{"formula": "SiO2(101) (α-cristobalite, single SiOH: 4.9 nm⁻²)", "case": "Cl atom (in Cl4W; bonded to W; Cl-W 2.29 Å; one of 2 alike) of the adsorbed product of the step O-H* + WCl5 → O-WCl4* + HCl, adsorbate coverage of 0.61 per nm²", "xc": "HSE06 ΔSCF on r2SCAN+rVV10 geometries", "remark": "its lab check passed, but had no case like this; the product may have lower forms", "Cl 2p3/2 binding energy (referenced to the vacuum level of the adsorbate-free surface, calibrated to one measured line) [eV]": 204.94}
{"formula": "Ru(0001)-(2×2) with 0.25 ML of O in hcp sites", "case": "Cl atom (in ClHSi; bonded to Si, and to Ru of the surface) of reacted SiH3Cl (split into ClHSi (on O and Ru) and 2 × H (on Ru)), adsorbate coverage of 0.99 per nm²", "xc": "PBEsol ΔSCF on r2SCAN+rVV10 geometries", "remark": "its lab check passed, but had no case like this; other products may be lower", "Cl 2p3/2 BE (vs. E_F, one-point calibration to experiment) [eV]": 198.99}
{"formula": "2×1-reconstructed Si(100) slab with both atoms of every dimer singly Cl-terminated", "case": "surface Cl atom (bonded to Si; level with the adsorbate-free surface's top heavy atom; one of 2 alike) beside reacted GaEt3 (split into C4H10ClGa (with Cl from the slab, with no bond to the surface) and C2H5 (on Si)), adsorbate coverage of 0.85 per nm²", "xc": "PBEsol ΔSCF on r2SCAN+rVV10 geometries", "remark": "its lab check passed, but had no case like this; other products may be lower", "Cl 2p3/2 binding energy (referenced to the vacuum level of the adsorbate-free surface, calibrated to one measured line) [eV]": 204.47}
{"formula": "bare Ir(111) surface", "case": "Cl atom (bonded to Ga) of intact adsorbed GaCl3, adsorbate coverage of 0.98 per nm²", "xc": "PBEsol ΔSCF on r2SCAN+rVV10 geometries", "remark": "its lab check passed, but had no case like this; at best metastable, as a reacted form is lower; a charge-transfer final state, so the main line may lie higher", "Cl 2p3/2 BE (vs. E_F, one-point calibration to experiment) [eV]": 198.00}